Calculated properties

According to PET-MAD-S 1.6 (machine-learned potential), a neutral interstitial H atom in A15 Nb3Ga (supercell size: 32 atoms, chemical potential limit: Nb-rich) has a formation energy E_f of -0.34 eV. According to DFT-LDA, a neutral interstitial N atom in B1 LaSe (supercell size: 32 atoms, chemical potential limit: La-rich) has a formation energy E_f of -1.42 eV. According to MACE-MPA-0 (machine-learned potential), a neutral vacant N site in AlN ((0001) biaxial strain ε = +1%, 36-atom cell, Al-rich limit) has a formation energy E_f of 2.46 eV. According to r2SCAN meta-GGA, a neutral Te antisite on the Se site in Zn2SeTe (space group R3m, No. 160) (28-atom simulation cell, with respect to the elemental phases) has a formation energy E_f of 0.48 eV. According to PET-MAD-S 1.6 (machine-learned potential), a neutral C vacancy (site 3 of 3) in Hf4ZrC5 (space group R-3m) (30-atom cell, from the pure elements) has a formation energy E_f of 1.30 eV. According to DFT-LDA, a neutral vacant Br site (site 1 of 2) in PbBr2 (space group P63mc, No. 186) (supercell size: 24 atoms, chemical potential limit: Br-rich) has a formation energy E_f of 3.09 eV. According to GGA-PBEsol, a neutral vacant Sn site in Na2HgSn (space group F-43m, No. 216) (32-atom simulation cell, with respect to the elemental phases) has a formation energy E_f of 0.70 eV. According to GGA-PBEsol, a neutral Mo antisite on the Ta site in TaWMo (space group P3m1, No. 156) (27-atom simulation cell, with respect to the elemental phases) (remark: doubtful: it includes the strain energy of another functional's geometry) has a formation energy E_f of 0.24 eV.